Simulation summary

C6H6Cl2FeN2S2 [C2/c]
functional: r2SCAN+rVV10
shear modulus: 6.9 GPa
Young's modulus: 18.6 GPa
Poisson ratio: 0.34
density: 2.11 g/cm³
hydrostatic bulk modulus: 18.7 GPa
universal anisotropy index: 5.0

CaCr4(PO4)4 [P1]
functional: r2SCAN+U
bulk over shear modulus: 1.63
longitudinal sound speed: 6.28 km/s
transverse sound speed: 3.65 km/s
mean sound speed: 4.05 km/s
Debye temperature: 523 K
minimum lattice thermal conductivity: 1.4 W/(m K)

AgZnVO4 [I-4]
functional: DFT (r2SCAN)
hydrostatic bulk modulus: 63.3 GPa

Cu2MnSbO4 [P-3m1]
functional: r2SCAN+U
nearest neighbours (Cu–O): 1.79 Å
nearest neighbours (Mn–O): 2.13 Å
nearest neighbours (Sb–O): 2.29 Å

Ba3Au2Zn2 [Immm]
functional: DFT (r2SCAN)
mean Bader charge (Ba): 1.16 e
mean Bader charge (Au): -1.40 e
mean Bader charge (Zn): -0.34 e

Ag5Se [Cmmm]
functional: DFT (r2SCAN)
formation energy: 0.0 eV/atom

In3HfF7 [Cm]
functional: DFT (r2SCAN)
nearest neighbours (Hf–F): 1.97 Å
nearest neighbours (In–F): 2.29 Å

LaYIr2Ga2 [P-3m1]
functional: DFT (r2SCAN)
mean Bader charge (La): 1.59 e
mean Bader charge (Y): 1.74 e
mean Bader charge (Ir): -1.70 e
mean Bader charge (Ga): 0.03 e

ordered TaSe1.5S0.5 [P-6m2]
functional: r2SCAN+rVV10
nearest neighbours (Ta–S): 2.50 Å
nearest neighbours (Ta–Se): 2.59 Å

FrCoAlF6 [Imma]
functional: r2SCAN+U
mean Bader basin volume (Fr): 38.5 Å³
mean Bader basin volume (Co): 9.1 Å³
mean Bader basin volume (Al): 3.0 Å³
mean Bader basin volume (F): 13.7 Å³

Ba2Zn4InGa3 [P-4m2]
functional: DFT (r2SCAN)
absorption of a small sphere in water (400 to 700 nm): 15 μm²/μm³
absorption of a small sphere in water (700 to 1350 nm): 7.1 μm²/μm³

La4Pt2I3 [P-3m1]
functional: r2SCAN+rVV10
interband ε2 (3 eV): 3.9
interband ε2 (5 eV): 6.4

C8H9ClN4O [P-1]
functional: r2SCAN+rVV10
energy above hull: 168 meV/atom
cohesive energy: 4.85 eV/atom
density: 1.62 g/cm³

Y2Mn2GeSiC [Cm]
functional: DFT (r2SCAN)
elastic constant (C11): 187 GPa
elastic constant (C12): 62.5 GPa
elastic constant (C13): 28.8 GPa
elastic constant (C22): 158 GPa
elastic constant (C23): 91.2 GPa
elastic constant (C33): 165 GPa

Cs2BaU2Se7 [I4/mmm]
functional: r2SCAN+rVV10 shifted to the HSE06 gap
theoretical onset above band gap: 0.24 eV
onset of direct absorption at 10 per μm: 1.77 eV
direct absorption at 589 nm: 16 per μm
efficiency of an ideal solar cell 0.5 μm thick by direct absorption: 26.4 %

Mg2Ga7Al2 [P-1]
functional: DFT (r2SCAN)
unscreened plasma energy of free electrons: 5.58 eV
least unscreened plasma energy over polarisations: 4.62 eV
lowest plasmon: 13.64 eV
plasmonic quality −ε1/ε2 at 633 nm: 0.73
sunlight absorbed by an opaque piece: 21 %
daylight through a 10 nm film: 10 %

RbAlTi3O8 [Cm]
functional: DFT (r2SCAN)
quadrupole coupling size (Al): 3.31 MHz
highest NQR line (Al): 0.992 MHz

LaZrTa3O11 [C2]
functional: DFT (r2SCAN)
volume: 13 Å³/atom

K4CeDy3S8 [R-3m]
functional: r2SCAN+rVV10
net moment without the 4f moments of Dy: 1 μB per formula unit
magnetisation without the 4f moments of Dy: 0.028 T

Y3Ni7Si4 [C2/m]
functional: DFT (r2SCAN)
interband ε2 (3 eV): 11
interband ε2 (5 eV): 7.4

Rb4NpO5 [I4]
functional: r2SCAN+U
sizes of spin moments (with spin-orbit coupling, Np): 0.92 μB

K3SmDy2S6 [C2/m]
functional: hybrid DFT (HSE06)
remark: 4f levels left out
theoretical band gap: 3.2 eV

SrAl(PO4)2 [P-3m1]
functional: DFT (r2SCAN)
mean Bader basin volume (Sr): 16.8 Å³
mean Bader basin volume (Al): 3.1 Å³
mean Bader basin volume (P): 2.7 Å³
mean Bader basin volume (O): 15.4 Å³

BaZn2Ga2 [I4/mmm]
functional: DFT (r2SCAN)
resistivity times mean free path along worst axis: 19.5 ×10⁻¹⁶ Ω m²